DFT results

PbGeCSe [R3m]
functional: rev-vdW-DF2
volume per atom: 20 Å3/atom

Zr2TiPdSi4 [Pm], -2.4% (010) biaxial strain
functional: PBEsol
volume per atom: 16 Å3/atom

ScAl3N4 [P3m1], under an applied pressure of 16 GPa
functional: PBEsol
volume per atom: 11 Å3/atom

Fe3GaBi [R-3m]
functional: PET-OMat-S (machine-learned potential)
volume per atom: 16 Å3/atom